| Crystal | Space group | Case | Theory | Result |
|---|---|---|---|---|
| Al5Ga2P4Sb3 | R3m, #160 | (11-20)-plane biaxial strain: +4.5% | r²SCAN+rVV10 | E(ε) − E(0) 43.34 meV atom⁻¹; mean biaxial stress (tension positive) 6.119 GPa |
| rutile SnO2 | P42/mnm | -0.8% uniaxial strain along [110] | r2SCAN | E(ε) − E(0) 0.882 meV atom⁻¹; σ_uniaxial (tensile > 0) -2.950 GPa |
| As2Se3 | P-3m1 | +2.4% biaxial strain in the (0001) plane, other dimensions held | SevenNet-l3i5+D3(BJ) (machine-learned potential) | E(ε) − E(0) 8.387 meV atom⁻¹; mean biaxial stress (tension positive) 2.292 GPa |
| copper nitride (Cu3N) | Pm-3m, #221 | under uniaxial strain of +3% in the [111] direction, other dimensions fixed | PBEsol | E(ε) − E(0) 4.337 meV atom⁻¹; σ_uniaxial (tensile > 0) 4.453 GPa |
| copper aluminum disulfide (CuAlS2) | P6_3/mmc, #194 | -1.2% uniaxial strain parallel to [11-20] | MACE-MPA-0+D3(BJ) (machine-learned potential) | E(ε) − E(0) 0.768 meV atom⁻¹; σ_uniaxial (tensile > 0) -1.156 GPa |
| tantalum pentoxide (Ta2O5) | Pmmn, #59 | -2% uniaxial strain parallel to [001] | PET-MAD-S 1.6 (machine-learned potential) | E(ε) − E(0) 8.759 meV atom⁻¹; σ_uniaxial (tensile > 0) -12.18 GPa |
| iron palladium (FePd) | I4_1/amd, #141 | (001)-plane biaxial strain: -0.5% | PET-OMat-S (machine-learned potential) | E(ε) − E(0) 0.409 meV atom⁻¹; mean biaxial stress (tension positive) -0.959 GPa |
| zinc-blende indium phosphide | - | applied [110]–[001] shear of +3.6% | Vashishta (force field) | E(ε) − E(0) 3.779 meV atom⁻¹; shearing stress (τ) 1.328 GPa |